DFT results

| crystal | system | theory | remark | O 1s binding energy (referenced to the vacuum level of the adsorbate-free surface, calibrated to one measured line) [eV] | oxygen 1s core-electron binding energy shift (ΔCEBE) from the same level in the substrate [eV] |
|---|---|---|---|---|---|
| amorphous HfO2 with 6.7 OH per nm² | O atom (bonded to H and Si, and to Hf of the surface; donating an H bond to O) of intact adsorbed SiMe3(OH), coverage 0.84 per nm² | PBEsol ΔSCF on r2SCAN+rVV10 geometries | its lab check passed, but had no case like this; one small patch, and a learned potential made the glass | 536.82 | 2.31 |